Computed values

## BaBiIMg in P-3m1
r2SCAN+rVV10 results
formation energy per atom: -1.23 eV per atom

## Bi3Br2O4Tl in P4/mmm
r2SCAN+rVV10 results
formation energy per atom: -1.27 eV per atom

## KAcF4 in P-6
r2SCAN results
formation energy per atom: -4.05 eV per atom

## Cd2P2Se6 in R-3
r2SCAN results
formation energy per atom: -0.42 eV per atom